formula  case  functional  remark  shortest Mg-Cu contact [angstrom]  Mg solute Bader net charge [e]  solute-induced expansion normal to the boundary (relative to the clean boundary) [angstrom]
Mg in fcc Cu (at the Σ3 (111)[1-10] coherent twin STGB)  substituting for Cu, 1.51 solute atoms per nm²  r²SCAN  the solute's site lies off the boundary plane  2.58  1.59  0.04